{"compound": "a Si vacancy with added H near the interface of SiO2 on the polar faces of 4H-SiC", "system": "0.7 Å into the 4H-SiC from interface 1, the Si face, (0001), of 4H-SiC against SiO2", "method": "HSE06 hybrid DFT", "remark": "one site in one model; this method missed its lab check", "isotropic C-13 hyperfine coupling of the atom with the most spin (charge state -2) [MHz]": 125.5}